First-principles data

## HgZnCuBSe4 [I-4], -1% axial strain in the [100] direction
hybrid DFT (HSE06) results
calculated direct gap E_g,dir: 1.328 eV
hole effective mass (harmonic mean over directions): 0.314 m0

## lithium disulfide [P6_3/mmc]
hybrid DFT (HSE06) results
calculated direct gap E_g,dir: 2.305 eV
hole effective mass (harmonic mean over directions): 0.869 m0

## BaSiTe3 [C2/m]
DD-RSH-CAM results
calculated direct gap E_g,dir: 1.882 eV

## corundum-type indium oxide, sheared by +0.75% between the [0001] and [1-100] axes
mTASK results
calculated direct gap E_g,dir: 2.748 eV
experiment: unstrained In2O3 (cubic, Ia-3): band gap 2.8 eV